Computed values

Calculations on FeRu3 (space group P-6m2) (double counting: fixed, bands: pbesol, kelvin: 600) with PBEsol+DMFT at 600 K with a fixed double counting, paramagnetic yield a paramagnet's gap by DMFT of 0.0 eV, a mass enhancement by DMFT of 1.66, an electronic heat capacity coefficient γ by DMFT, per formula unit of 15.8 mJ/(mol K²), a paramagnet's largest lasting local moment along one axis by DMFT of 1.01 μB and a largest instantaneous local moment along one axis by DMFT of 2.17 μB. With r2SCAN+DMFT at 600 K with no U on the anions, paramagnetic, we obtain for K2SrTc2O5F2 (space group I4/mmm) (double counting: following, kelvin: 600) a paramagnet's gap by DMFT of 0.0 eV, a paramagnet's largest lasting local moment along one axis by DMFT of 0.56 μB and a largest instantaneous local moment along one axis by DMFT of 1.74 μB. With PBEsol+DMFT at 600 K with a fixed double counting, paramagnetic, we obtain for ZrMoMn (space group Imma) (double counting: fixed, kelvin: 600) a paramagnet's gap by DMFT of 0.0 eV, a mass enhancement by DMFT of 2.00, an electronic heat capacity coefficient γ by DMFT, per formula unit of 19.1 mJ/(mol K²), a lasting local moment by DMFT of 1.20 μB and an instantaneous local moment by DMFT of 2.42 μB. Calculations on Nb2Mn3Ge (space group P6_3/mmc) (double counting: fixed, bands: r2scan, kelvin: 600) with r2SCAN+DMFT at 600 K with a fixed double counting, paramagnetic yield a paramagnet's gap by DMFT of 0.0 eV, a paramagnet's largest lasting local moment along one axis by DMFT of 1.23 μB and a largest instantaneous local moment along one axis by DMFT of 2.32 μB. Calculations on Sm2MnCo3Si4 (space group P-4m2) (double counting: fixed, bands: r2scan, kelvin: 600) with r2SCAN+DMFT at 600 K with a fixed double counting, paramagnetic (remark: 4f levels left out; 4f moments left out) yield a paramagnet's gap by DMFT of 0.0 eV, a lasting local moment by DMFT of 1.86 μB and an instantaneous local moment by DMFT of 2.55 μB. With r2SCAN+DMFT at 600 K with a fixed double counting, paramagnetic, we obtain for FeB (space group Cmcm) (double counting: fixed, kelvin: 600) a paramagnet's gap by DMFT of 0.0 eV. In the lab, FeB (Pnma) shows a band gap of 0 eV (a metal, no gap). Calculations on Sr12Co5FeGa6As6O18 (space group C222) (double counting: following, bands: r2scan, kelvin: 600) with r2SCAN+DMFT at 600 K, paramagnetic yield a paramagnet's gap by DMFT of 0.0 eV, a paramagnet's largest lasting local moment along one axis by DMFT of 0.50 μB and a largest instantaneous local moment along one axis by DMFT of 2.04 μB. Calculations on Na2Hf4V3N9 (space group C2/m) (double counting: fixed, bands: pbesol, kelvin: 600) with PBEsol+DMFT at 600 K with a fixed double counting, paramagnetic yield a paramagnet's gap by DMFT of 0.0 eV, a mass enhancement by DMFT of 2.32, an electronic heat capacity coefficient γ by DMFT, per formula unit of 31.5 mJ/(mol K²), a paramagnet's largest lasting local moment along one axis by DMFT of 1.07 μB and a largest instantaneous local moment along one axis by DMFT of 1.97 μB. With PBEsol+DMFT at 600 K with a fixed double counting, paramagnetic, we obtain for Ni2Pd4Te (space group P4/mmm) (double counting: fixed, bands: pbesol, kelvin: 600) a paramagnet's gap by DMFT of 0.0 eV, a mass enhancement by DMFT of 2.90, an electronic heat capacity coefficient γ by DMFT, per formula unit of 46.2 mJ/(mol K²), a paramagnet's largest lasting local moment along one axis by DMFT of 0.70 μB and a largest instantaneous local moment along one axis by DMFT of 1.05 μB. With r2SCAN+DMFT at 600 K with a fixed double counting, paramagnetic, we obtain for Fe3Rh5Si2 (space group R-3m) (double counting: fixed, bands: r2scan, kelvin: 600) a paramagnet's gap by DMFT of 0.0 eV, a paramagnet's largest lasting local moment along one axis by DMFT of 2.81 μB and a largest instantaneous local moment along one axis by DMFT of 2.96 μB. Calculations on Ti2Co3RhIn2 (space group P4/nmm) (double counting: fixed, bands: r2scan, kelvin: 600) with r2SCAN+DMFT at 600 K with a fixed double counting, paramagnetic yield a paramagnet's gap by DMFT of 0.0 eV, a paramagnet's largest lasting local moment along one axis by DMFT of 0.48 μB and a largest instantaneous local moment along one axis by DMFT of 1.56 μB. With PBEsol+DMFT at 600 K with a fixed double counting, paramagnetic, we obtain for Co9Si (space group R-3m) (double counting: fixed, bands: pbesol, kelvin: 600) a paramagnet's gap by DMFT of 0.0 eV, a mass enhancement by DMFT of 3.43, an electronic heat capacity coefficient γ by DMFT, per formula unit of 356.8 mJ/(mol K²), a paramagnet's largest lasting local moment along one axis by DMFT of 1.36 μB and a largest instantaneous local moment along one axis by DMFT of 1.78 μB.